Calculations on cubic RhPtCuIn (F-43m, No. 216) with r2SCAN yield an imaginary dielectric function ε2 (interband only) at 0.5 eV of 16, an imaginary dielectric function ε2 (interband only) at 0.75 eV of 22, an imaginary dielectric function ε2 (interband only) at 1 eV of 31, an imaginary dielectric function ε2 (interband only) at 1.25 eV of 29, an imaginary dielectric function ε2 (interband only) at 1.5 eV of 23 and an imaginary dielectric function ε2 (interband only) at 2 eV of 18.